First-principles data

Co2Ge3, (010)-oriented film, thickness ≈ 10 Å
functional: vdW-DF3-opt1
vacuum work function: 4.66 eV

Sn2Ga3RhY3(10-10) surface (space group P-62m, No. 189), film 6.2 angstroms in thickness
functional: r2SCAN+SOC
vacuum work function: 3.65 eV

Al2GaB2As5(11-20) surface (space group R3m, No. 160), film 5.6 angstroms in thickness
functional: r2SCAN+D4
remark: doubtful
vacuum work function: 5.22 eV

IrMgO4(001) surface (space group P21/c, No. 14), film 7.5 angstroms in thickness
functional: LDA
vacuum work function: 5.76 eV

Al3Ti2(100) surface (space group I4/mmm, No. 139), film 8.3 angstroms in thickness
functional: TASK
vacuum work function: 3.29 eV

Sn4AuPd6Cu(10-10) surface (space group P-3m1, No. 164), film 7.8 angstroms in thickness
functional: rev-vdW-DF2
vacuum work function: 4.60 eV

MgRhNiIn (space group F-43m), (110) surface, 8.8 Å film
functional: r2SCAN
vacuum work function: 4.38 eV

FeAsTe (space group P21/c), (001) surface, 11.2 Å film
functional: WC
vacuum work function: 4.60 eV

In5Ag, (010)-oriented film, thickness ≈ 13 Å
functional: optB88-vdW
vacuum work function: 4.29 eV

AlPtLi2(110) surface (space group F-43m, No. 216), film 6.4 angstroms in thickness
functional: HSE12s
vacuum work function: 3.78 eV

Bi3Pd2Sr2, (100)-oriented film, approximately 11 Å thick, indexed in the ordered unit cell, with P on the outermost Bi sites
functional: HSE06
remark: doubtful
vacuum work function: 2.97 eV

Co3Fe2(10-11) surface (space group R-3m, No. 166), film 6.4 angstroms in thickness
functional: LDA
remark: not the ground state
vacuum work function: 4.51 eV

Co7V3(100) surface (space group C2/m, No. 12), film 12.4 angstroms in thickness
functional: PBEsol
remark: doubtful
vacuum work function: 4.09 eV

Ni4CaSi6(001) surface (space group I-42m, No. 121), film 8.4 angstroms in thickness
functional: LDA
vacuum work function: 4.60 eV

Hf2C (space group Fd-3m), (110) surface, 8.1 Å film
functional: HSE06
vacuum work function: 3.33 eV

Au6MgBa2Si(10-10) surface (space group R-3m, No. 166), film 7.8 angstroms in thickness
functional: HSE06
vacuum work function: 3.50 eV

Mn2YPN(100) surface (space group Cmcm, No. 63), film 3.6 angstroms in thickness
functional: HSE12s
remark: doubtful: this k-mesh is coarse for a metal
vacuum work function: 3.80 eV

La3N2S(11-20) surface (space group P-3m1, No. 164), film 3.8 angstroms in thickness
functional: PBEsol
vacuum work function: 2.43 eV

Ca2PtP, (010) film, about 9 Å thick (on the ordered crystal's own axes), with Ba for the outermost Ca
functional: HSE06
vacuum work function: 2.45 eV

dinickel silicide (Ni2Si) (space group Pmmn, No. 59), (010) surface plane, film 3.8 angstroms in thickness
functional: HSEsol
vacuum work function: 5.09 eV
measured: Ni2Si (Pnma): work function = 4.9 eV

ScAsTe, (010)-oriented film, approximately 8 Å thick, indexed in the ordered unit cell, with Sb on the outermost As sites
functional: HSE06
remark: doubtful: this k-mesh is coarse for a metal
vacuum work function: 4.46 eV

AuPt2Ca3(010) surface (space group Cmmm, No. 65), film 14.7 angstroms in thickness
functional: r2SCAN
vacuum work function: 2.63 eV

B35 iron monogermanide(10-11) surface, film 10.6 angstroms in thickness
functional: PBEsol
vacuum work function: 4.83 eV

Mn3Si (space group Pmmn), (001) surface, 4.2 Å film
functional: HISS
remark: doubtful: the cells may differ in a second way, such as a distortion that only some of them made, so their differences needn't come from the stated change
vacuum work function: 4.55 eV

β-niobium hemicarbide(11-20) surface, film 8.1 angstroms in thickness
functional: r2SCAN
vacuum work function: 3.27 eV

RuYSi(010) surface (space group Pnma, No. 62), film 8.6 angstroms in thickness
functional: r2SCAN+rVV10
vacuum work function: 3.76 eV

GaTi2C(11-20) surface (space group R3m, No. 160), film 4.6 angstroms in thickness
functional: PBEsol
vacuum work function: 3.58 eV

CaBa5(010) surface (space group Amm2, No. 38), film 8.5 angstroms in thickness
functional: BEEF-vdW
vacuum work function: 2.58 eV

Sn4Ni2Co(110) surface (space group C2/m, No. 12), film 7.6 angstroms in thickness
functional: r2SCAN
vacuum work function: 4.54 eV

CrTmO4(110) surface (space group I41/amd, No. 141), film 5.0 angstroms in thickness
functional: r2SCAN
remark: doubtful
vacuum work function: 5.49 eV

TiMo2 (space group I4/mmm), (110) surface, 6.6 Å film
functional: r2SCAN+SOC
vacuum work function: 4.63 eV

Pd2PtFe3(110) surface (space group Pmmm, No. 47), film 8.7 angstroms in thickness
functional: BEEF-vdW
vacuum work function: 5.02 eV